[r2SCAN+rVV10] Sb2Se2Te (space group R3m), nickel substitutional on antimony (NiSb) (next to 3 Se and 3 Te), 1 of 14 replaced: lattice constant a = 4.080 Å, lattice constant c = 29.54 Å, mean distance from the doped site to its 6 nearest neighbours = 2.689 Å, change in volume per atom = -2.414 %
[PET-OMat-S (machine-learned potential)] WCoNi2 (space group I4/mmm): shear modulus (Hill average) = 111.4 GPa, Young's modulus (Hill average) = 290.0 GPa, elastic constant C11 = 344.1 GPa, elastic constant C12 = 226.4 GPa, elastic constant C13 = 171.2 GPa, elastic constant C33 = 361.9 GPa
[DFT-HSE06] Ag2PO4 (space group Fddd), (001)-oriented surface, t_film = 11.8 Å (remark: doubtful: it includes the strain energy of another functional's geometry): surface energy = 0.61 J/m2
[r2SCAN+rVV10] Rh2PdSn (space group I4/mmm), (100)-oriented surface, t_film = 6.1 Å (remark: doubtful: it includes the strain energy of another functional's geometry): surface energy = 2.01 J/m2
[DFT-r2SCAN] AlB2-type scandium diboride (space group P6/mmm), (10-11)-oriented surface, t_film = 4.3 Å: density of states within about 0.2 eV of the Fermi level = 0.567 states/eV per atom
[HISS] Hf3RhPd2Al3, (10-10)-cut slab, slab thickness of about 12 Å, surface indexed in the ordered cell: work function = 4.01 eV
[vdW-DF-C09] Cd2Hg5Te7 (space group I-4m2), zinc substitutional on mercury (ZnHg) (site 1 of 3), 1 of 10 replaced (remark: doubtful: it includes the strain energy of another functional's geometry): substitution energy = -0.38 eV
[DFT-PBEsol] MnFeSi (space group P-62m): lattice constant a = 6.297 Å, lattice constant c = 3.003 Å, density = 6.710 g/cm³, mean distance to the nearest neighbour = 2.334 Å, shortest distance between two atoms = 2.245 Å
[DFT-PBEsol] GeO2 (germanium oxide), (001)-cut slab, roughly 10 Å in thickness, outermost O sites occupied by Te: mean distance to the nearest neighbour = 1.867 Å, height between the outermost atoms = 11.40 Å, distance from a replaced site to the nearest atom of the rest of the film = 2.534 Å
[DFT-r2SCAN] β-LAH, (001)-oriented surface, t_film = 10.4 Å: surface energy = 0.15 J/m2
[BEEF-vdW] MnIr3 (space group Pm-3m), (111)-oriented surface, t_film = 6.5 Å: work function = 5.32 eV
[DFT-HSE06] KTiS2 (space group R3m), neutral Ti vacancy, 28-atom cell: density of states within about 0.4 eV of the Fermi level = 0.281 states/eV per atom